Simulation summary

DFT (r2SCAN) gives H<sub>6</sub>K<sub>2</sub>LiRh (space group P-3m1) an electrons per atom (filled shells, K 3p) of 6.0, a band centre from the valence band top (filled shells, K 3p) of -12.46 eV, an electrons per atom (filled shells, Rh 4d) of 8.4, a band centre from the valence band top (filled shells, Rh 4d) of -0.94 eV, an electrons per atom (filled shells, H 1s) of 1.3 and a band centre from the valence band top (filled shells, H 1s) of -1.79 eV.